Computed values

PBEsol run on Ce2Si7 (Cmmm), (110) face, slab thickness = 17.1 Å finished: surface energy σ = 1.26 J/m^2
HSE06 run on La5Ag4 (C2/m), (010) face, slab thickness = 8.0 Å (remark: doubtful: it includes the strain energy of another functional's geometry) finished: surface energy σ = 0.74 J/m^2
PBEsol run on RbCdInCl6 (P312), (11-20) face, slab thickness = 13.3 Å finished: surface energy σ = 0.16 J/m^2
HSE06 run on YSc4 (I4/mmm), (110) surface, 7.0 Å film (remark: doubtful: it includes the strain energy of another functional's geometry) finished: surface energy σ = 1.10 J/m^2
r2SCAN run on MnAuAg (I4mm), (110) face, slab thickness = 9.4 Å finished: surface energy σ = 1.07 J/m^2
PET-MAD-S 1.6 (machine-learned potential) run on Ba4SSe3 (R-3m), (11-20) surface, 9.2 Å film finished: surface energy σ = 0.69 J/m^2
PET-OMat-S (machine-learned potential) run on AuCu2Sn3 (R-3), (11-20) face, slab thickness = 3.6 Å finished: surface energy σ = 0.57 J/m^2
r²SCAN+SOC run on Mg2LaPt (Cmcm), (010) surface, 15.5 Å film (remark: doubtful: it includes the strain energy of another functional's geometry) finished: surface energy σ = 0.91 J/m^2
HSE06 run on Ag3ZnIn8 (Pm-3m), (111) face, slab thickness = 11.3 Å (remark: doubtful: it includes the strain energy of another functional's geometry) finished: surface energy σ = 0.55 J/m^2
WC run on β-TaNO, (100) face, slab thickness = 4.9 Å (remark: doubtful: it includes the strain energy of another functional's geometry) finished: surface energy σ = 1.33 J/m^2
PBEsol run on Mg5Cu (P-62m), (10-10) face, slab thickness = 18.4 Å finished: surface energy σ = 0.88 J/m^2
PET-OMat-S (machine-learned potential) run on Sc4Au2CuGa (R-3m), (11-20) surface, 11.7 Å film finished: surface energy σ = 1.09 J/m^2
HSEsol run on BaSr3Zn2 (C2/m), (110) face, slab thickness = 8.6 Å (remark: doubtful: it includes the strain energy of another functional's geometry) finished: surface energy σ = 0.52 J/m^2
HSE06 run on Ga5P2AsSb2 (Imm2), (010) face, slab thickness = 8.1 Å finished: surface energy σ = 0.60 J/m^2
r2SCAN run on Zr2Ti2C3 (C2/m), (001) face, slab thickness = 5.3 Å finished: surface energy σ = 2.19 J/m^2
r2SCAN run on Ti2TaGe (P4/mmm), (110) surface, 7.0 Å film finished: surface energy σ = 1.92 J/m^2
LDA run on Rb2Cd2SSe2 (C2/m), (110) face, slab thickness = 12.2 Å (remark: doubtful: it includes the strain energy of another functional's geometry) finished: surface energy σ = 0.37 J/m^2
SCAN+rVV10 run on YAsS (Pnma), (010) face, slab thickness = 5.7 Å (remark: doubtful: it includes the strain energy of another functional's geometry) finished: surface energy σ = 1.59 J/m^2
r²SCAN+rVV10 run on Ti2Co3Al (Cmmm), (100) face, slab thickness = 6.2 Å (remark: doubtful: it includes the strain energy of another functional's geometry) finished: surface energy σ = 2.67 J/m^2
HISS run on ZrCu3 (P63/mmc), (0001) face, slab thickness = 10.4 Å (remark: doubtful: it includes the strain energy of another functional's geometry) finished: surface energy σ = 1.78 J/m^2
optB88-vdW run on WC-type tantalum nitride, (11-20) face, slab thickness = 5.9 Å (remark: doubtful: it includes the strain energy of another functional's geometry) finished: surface energy σ = 3.36 J/m^2
MACE-MPA-0 (machine-learned potential) run on Pt2Ni (I4/mmm), (100) face, slab thickness = 6.8 Å finished: surface energy σ = 2.04 J/m^2
r²SCAN+D3(BJ) run on K2CdSnS4 (C2), (100) face, slab thickness = 10.6 Å finished: surface energy σ = 0.39 J/m^2
HSEsol run on Ni3Ti-type TiPt3, (0001) face, slab thickness = 15.7 Å (remark: doubtful: it includes the strain energy of another functional's geometry) finished: surface energy σ = 2.30 J/m^2
WC run on BaTeS3 (Pnma), (001) face, slab thickness = 22.0 Å (remark: doubtful: it includes the strain energy of another functional's geometry) finished: surface energy σ = 0.33 J/m^2
r²SCAN+rVV10 run on LaCN2F (P21/m), (110) surface, 6.3 Å film finished: surface energy σ = 0.73 J/m^2
SevenNet-l3i5 (machine-learned potential) run on Zr2S3 (C2/m), (010) face, slab thickness = 10.7 Å finished: surface energy σ = 0.49 J/m^2
MACE-MPA-0 (machine-learned potential) run on Hf4CuZn (P4/mmm), (110) face, slab thickness = 6.7 Å finished: surface energy σ = 1.75 J/m^2
PBEsol run on Ga2AlB2P5 (Cm), (010) face, slab thickness = 3.5 Å finished: surface energy σ = 0.77 J/m^2
mBEEF run on Na2Cu2ZrS4 (C2/m), (001) face, slab thickness = 19.5 Å (remark: doubtful: it includes the strain energy of another functional's geometry) finished: surface energy σ = 0.30 J/m^2
PET-OMat-S (machine-learned potential) run on YbCeSe3 (Cmcm), (110) surface, 15.2 Å film finished: surface energy σ = 0.68 J/m^2
HSE06 run on Ag3Al (C2/m), (100) face, slab thickness = 10.0 Å (remark: doubtful: it includes the strain energy of another functional's geometry) finished: surface energy σ = 1.00 J/m^2